Formula  Symmetry  Theory  Remark  Result
WPt2Ge3  Pmc21, No. 26  DFT-r2SCAN  -  Drude plasma energy ħΩ_p 3.57 eV; vF,rms 6.34 ×10⁵ m/s; product of resistivity and mean free path 25.3 ×10⁻¹⁶ Ω m²; minimum plasma frequency 2.45 eV; maximum plasma frequency 4.12 eV; resistivity × MFP along the best axis 20.1 ×10⁻¹⁶ Ω m²
NbMnIr2  P4/mmm, No. 123  DFT-r2SCAN  -  interband ε2 at 0.5 eV 69; interband ε2 at 0.75 eV 60; interband ε2 at 1 eV 42; interband ε2 at 1.25 eV 36; interband ε2 at 1.5 eV 33; interband ε2 at 2 eV 32
NbMnPd14  P4/mmm, No. 123  DFT-r2SCAN  -  V/N 15.0 Å^3/atom
LiInNpBr6  P-31c, No. 163  r²SCAN+rVV10  -  effective mass of holes in the a–b plane 1.4 m0; c-axis hole mass mh,c 1.2 m0
La4Si7  C2221  DFT-r2SCAN  -  average Bader volume of La 22.9 Å^3; average Bader volume of Si 23.4 Å^3
Ca2NiPaO6  C2/m, No. 12  r²SCAN+U  -  average Bader charge of Ca 1.60 e; average Bader charge of Ni 1.48 e; average Bader charge of Pa 2.85 e; average Bader charge of O -1.26 e
Na3Li2AgCl6  C2/m, No. 12  DFT-r2SCAN  -  E(VB) − E(VB−1) 0.02 eV
LiPdF6  R-3, No. 148  DFT-r2SCAN  -  Pd atomic magnetic moment μ(Pd) 0.34 μB; F atomic magnetic moment μ(F) 0.10 μB
Pt3B  Imm2  DFT-r2SCAN  -  D(EF) with spin-orbit interaction 0.45 per eV per atom; atomisation energy per atom including spin-orbit effects 5.55 eV atom⁻¹
Ti4CrIn3  P4/mmm, No. 123  DFT-r2SCAN  -  interband ε2 at 3 eV 17; interband ε2 at 5 eV 12
BaAu4In2Al  R-3m, No. 166  DFT-r2SCAN  -  volume-normalized absorption cross section of a small nanosphere in water (400–700 nm) 13 μm²/μm³; volume-normalized absorption cross section of a small nanosphere in water (700–1350 nm) 3.5 μm²/μm³
LiPtF6  R-3, No. 148  DFT-r2SCAN  -  elastic shear modulus 19.0 GPa; Young's modulus of elasticity 45.2 GPa; Poisson's ratio σ 0.19; ρ_calc 5.46 g/cm3; bulk modulus 23.1 GPa; AU 0.90
Pd2Pt3Au  C2/m, No. 12  DFT-r2SCAN  -  Pd 4d PDOS at EF (states/eV/Pd atom) 1.33; Pt 5d PDOS at EF (states/eV/Pt atom) 1.87; Au 5d PDOS at EF (states/eV/Au atom) 0.44
Fe2Pd5Au2  C2/m, No. 12  DFT-r2SCAN  -  total magnetic moment per atom 0.89 μB/atom
Ba3In2As4  C2/m, No. 12  DFT-r2SCAN  -  r2SCAN band gap without spin-orbit coupling 0.23 eV
Ag2Zn7Al2  C2/m, No. 12  DFT-r2SCAN  -  bandwidth of hyperbolic dispersion 0.00 eV; average interband ε₂ between 800 and 2500 nm 63
Sc5RuAu4  P4/mmm, No. 123  DFT-r2SCAN  metallic, and in good metals electrons carry most of the heat  B/G 2.85; longitudinal speed of sound 4.27 km/s; transverse wave speed cT 2.09 km/s; mean acoustic wave velocity 2.34 km/s; T_Debye 263 K; lower limit of lattice thermal conductivity 0.67 W/mK
Zr3TiCu2  P4/mmm, No. 123  DFT-r2SCAN  -  Cu atomic magnetic moment μ(Cu) 0.06 μB
Mg5Pt6Cu  Immm, No. 71  DFT-r2SCAN  metallic, and in good metals electrons carry most of the heat  B/G 2.35; longitudinal speed of sound 4.32 km/s; transverse wave speed cT 2.25 km/s; mean acoustic wave velocity 2.52 km/s; T_Debye 303 K; lower limit of lattice thermal conductivity 0.80 W/mK
NaBaSeF  P4/nmm, No. 129  r²SCAN+rVV10  -  V/N 23.8 Å^3/atom
K2Y2SnS6  C2/m, No. 12  r²SCAN+rVV10  -  effective mass of electrons 0.73 m0
PtAu5  Cmmm, No. 65  DFT-r2SCAN  -  volume-normalized absorption cross section of a small nanosphere in water (400–700 nm) 24 μm²/μm³; volume-normalized absorption cross section of a small nanosphere in water (700–1350 nm) 3.7 μm²/μm³
CsAgIn2Cl8  R-3, No. 148  r²SCAN + spin-orbit coupling  -  valence-band spin-splitting energy 0.00 meV; spin-splitting coefficient αVB 0.00 eV Å; spin-orbit-induced spin splitting in the conduction band 0.00 meV; conduction-band spin-splitting coefficient α 0.00 eV Å
Sr3Tl2Pb  Cmmm, No. 65  DFT-r2SCAN  -  average Bader volume of Sr 22.0 Å^3; average Bader volume of Tl 44.4 Å^3; average Bader volume of Pb 49.0 Å^3
C8H6AgF6N4P  Fdd2, No. 43  DFT-HSE06  -  calculated direct gap Eg^dir 3.74 eV; calculated band-gap energy (incl. SOC) 3.71 eV
InNb6S8  P-3, No. 147  DFT-r2SCAN  -  volume-normalized absorption cross section of a small nanosphere in water (400–700 nm) 13 μm²/μm³; volume-normalized absorption cross section of a small nanosphere in water (700–1350 nm) 3.7 μm²/μm³
MoPd4Pt5  P4/mmm, No. 123  DFT-r2SCAN  -  D(EF) with spin-orbit interaction 1.25 per eV per atom
NaTlAg2Te2  P-3m1  r²SCAN shifted to the HSE06 gap + spin-orbit coupling  -  calculated onset energy in excess of the band gap Eg 0.03 eV; photon energy at which the direct absorption coefficient reaches 10 μm⁻¹ 2.14 eV; direct contribution to the absorption coefficient at 589 nm 9.1 per μm; ideal solar cell efficiency for a 0.5 μm thick absorber with direct absorption only 25.0 %
CuIr2O6  P42/mnm  DFT-r2SCAN  -  second-order elastic constant C11 272 GPa; second-order elastic constant C12 229 GPa; second-order elastic constant C13 182 GPa; second-order elastic constant C33 487 GPa; second-order elastic constant C44 96.5 GPa; second-order elastic constant C66 180 GPa
LaMgPd4Zn2  R-3m, No. 166  DFT-r2SCAN  -  formation energy from the elements -0.67 eV atom⁻¹
Sc6FeSn2  P-62m, No. 189  DFT-r2SCAN  -  CIELAB lightness L* 74; a* value -1; yellowness (b*) 3; C* (CIELAB color) 4
AgBi2US6  R3, No. 146  r²SCAN+rVV10  -  total magnetic moment per atom 0.00 μB/atom